Simulation summary

With LAK, we obtain for a nanosheet of BiSbSeTe2 [R3m] (number of layers: 2) a theoretical minimum direct band gap of 0.822 eV.

With DFT-PBE, we obtain for Ti3Sr2BaO9 [P3m1] a crystallographic density Dx of 5.234 g/cm³, an average nearest-neighbour interatomic distance of 2.060 Å, a lattice parameter along the a axis of 5.634 Å, a lattice parameter c of 6.926 Å, a mean nearest-neighbour (NN) distance of barium for a coordination number of 12 of 2.835 Å and a mean nearest-neighbour (NN) distance of strontium for a coordination number of 12 of 2.817 Å.

Calculations on a (11-20) slab of YSeH [P-6m2] (7.6 Å thick film) with LAK yield a theoretical bandgap energy of 2.17 eV.

Calculations on the Cl_Se defect in In2SeS2 [Cc] (Cl doping level: 25%) with HSE03 (remark: doubtful: the moment doesn't fit the electron count, so bands are partly filled on this k-mesh) yield a theoretical largest eigenvalue gap in the neighborhood of the Fermi level of 1.577 eV, a theoretical HOMO-LUMO gap of 0.000 eV, a net spin magnetization integrated over the cell of 0.750 μB and a maximum local spin moment of 0.178 μB.